formula; space group; system; theory; remark; result
Mo; Im-3m; Ru_Mo + N_i defect complex, 108-site supercell, 3.55 Å apart, sharing 2 host neighbours, N beside 6 Mo; PBEsol on rescaled r2SCAN geometries; "not checked against measurements; the interaction reaches far, so further shells and periodic images may matter"; binding energy (positive if they attract) 0.079 eV
Cu; Fm-3m; pair of substitutional Ti and F atoms on the Cu sublattice, 108-site supercell, 4.43 Å apart, on lattice sites 4.37 Å apart, sharing 1 host neighbour; RPBE on rescaled r2SCAN geometries; the same calculation in r2SCAN missed its lab check on indium's pairs in Cu and Ag; binding energy (positive if they attract) 0.061 eV
Ru; P6_3/mmc; Al_Ru + B_i defect complex, 96-site supercell, 2.10 Å apart, sharing 2 host neighbours, B beside 5 Ru; DFT-r2SCAN; "not checked against measurements; the interaction reaches far, so further shells and periodic images may matter; may not be converged with the k-mesh"; binding energy (positive if they attract) -0.046 eV
NiSi; Pnma; pair of off-center substitutional N atoms on Ni sites, MnP type structure, 96-site supercell; RPBE on rescaled r2SCAN geometries; "not checked against measurements; may include binding to the vacancy beside N; the two sharing one site, which wasn't tried, may be lower; the interaction reaches far, so further shells and periodic images may matter"; binding energy (of the most stable configuration found, positive if they attract) 1.488 eV
NiAl; Pm-3m; Cu on one Ni site paired with O displaced from the center of a second, vacant Ni site, CsCl type structure, 108-site supercell, 3.30 Å apart, on lattice sites 4.05 Å apart, sharing 2 host neighbours, O beside 4 Al and 1 Ni; PBEsol on rescaled r2SCAN geometries; "not checked against measurements; may include binding to the vacancy beside O"; binding energy (positive if they attract) -0.025 eV